Computed values

compound	system	method	remark	Zn 2p3/2 BE (vs. E_vac of the adsorbate-free surface, one-point calibration to experiment) [eV]
wurtzite ZnO(101̄0) face after fluorination to 11.9 F atoms per nm²	surface Zn atom (bonded to 2 F and O, and to Cl of the adsorbate; 1.2 Å below the adsorbate-free surface's top heavy atom) beside reacted ZrCl4 (split into Cl3F2Zr (with F2 from the slab, on O and Zn) and Cl (on Zn)), surface concentration Γ = 0.75 nm⁻²	HSE06 ΔSCF on r2SCAN+rVV10 geometries	its lab check passed, but had no case like this; the surface is metastable, as it has a lower form; its calibration, in a metal, may not carry over; other products may be lower	1028.93